Crystal, Space group, Case, Theory, Remark, Result
SrPtZn, -, "(10-10)-oriented film, about 12 Å thick (on the ordered crystal's own axes)", DFT (PBEsol), -, mean density of states in a window of roughly ±0.2 eV centred on EF 0.302 states/eV per atom
stannous sulfide, P21/m, "Te substituting for S (Te_{S}), 1 in 16", HSE06 hybrid DFT, doubtful: it includes the strain energy of another functional's geometry, ΔE_sub 0.59 eV